{"formula": "IrCl(CO)3 + SiH2Cl2 → Ir(SiHCl2)(CO)3 + HCl (silylation, gas phase)", "xc": "ωB97X-D3(BJ)", "entropy of the singlet transition state for step 1 of 2 relative to the separated reactants at 298 K and 1 bar [J/(mol K)]": -173.5, "ΔZPVE (TS minus isolated reactants, singlet PES, step 1 of 2) [kJ/mol]": 1.7}
{"formula": "protonolysis reaction NbI5 + HN(CH3)2 → Nb(N(CH3)2)I4 + HI in the gas phase", "xc": "ωB97X-D3(BJ)", "entropy of the singlet transition state for step 2 of 2 relative to the separated reactants at 298 K and 1 bar [J/(mol K)]": -169.0, "ΔZPVE (TS minus isolated reactants, singlet PES, step 2 of 2) [kJ/mol]": -10.7}